First-principles data

Crystal & Space group & Case & Method & DOS near EF (about ±0.4 eV) [states/eV per atom] & ΔE relative to the P4/mmm configuration [meV atom⁻¹] \\
\hline
Co3GaAl2 & I4/mmm & I4/mmm order with 56% unlike pairs & PBEsol & 0.546 & 0.061 \\